{"compound": "CsIn(HPO4)2", "space_group": "P-1", "method": "DFT (r2SCAN)", "strongest IR peak position [cm⁻¹]": 3188, "infrared intensity I_IR of the strongest IR-active phonon [km/mol]": 1979, "ΣI_IR [km/mol]": 12324, "highest polar LO phonon frequency [cm⁻¹]": 3271}
{"compound": "Li4(O2)3", "space_group": "Cc", "method": "DFT (r2SCAN)", "remark": "has imaginary modes; without LO-TO splitting", "highest-frequency Γ mode without LO–TO splitting [cm⁻¹]": 1188}
{"compound": "TiNiSi-type MnNiSi", "method": "DFT (r2SCAN)", "average linear TEC at T = 1000 K [ppm/°C]": 13.8}
{"compound": "Fr2BeTe2", "space_group": "Ibam", "method": "r²SCAN+rVV10", "remark": "without LO-TO splitting", "highest-frequency Γ mode without LO–TO splitting [cm⁻¹]": 429}
{"compound": "BeCdSi2As4", "space_group": "I-4", "method": "DFT (r2SCAN)", "remark": "signs depend on the cell's orientation", "lattice contribution to the linear electro-optic coefficient r63 [pm/V]": -0.41, "lattice contribution to the linear electro-optic coefficient r41 [pm/V]": -0.42, "lattice contribution to the linear electro-optic coefficient r51 [pm/V]": -0.04, "lattice contribution to the linear electro-optic coefficient r13 [pm/V]": -0.06}
{"compound": "AgCrO2F2", "space_group": "P21/m", "system": "temperature: 300 K", "method": "r²SCAN+U", "50% quantile of the κ_L-weighted phonon frequency distribution [cm⁻¹]": 61, "90% quantile of the κ_L-weighted phonon frequency distribution [cm⁻¹]": 435}
{"compound": "B3AsO6", "space_group": "C2", "method": "DFT (r2SCAN)", "c_v at 298 K [J g⁻¹ K⁻¹]": 0.675}
{"compound": "AgMgAlF6", "space_group": "P-31c", "system": "hole-type charge carriers", "method": "r²SCAN+SOC", "remark": "The holes are so heavy that they may hop rather than move in bands, which the calculation assumes", "S at carrier concentration 1e+18 cm⁻³ and T = 900 K [uV/K]": 877, "S at carrier concentration 1e+19 cm⁻³ and T = 900 K [uV/K]": 678, "S at carrier concentration 1e+20 cm⁻³ and T = 900 K [uV/K]": 480, "S at carrier concentration 1e+21 cm⁻³ and T = 900 K [uV/K]": 280}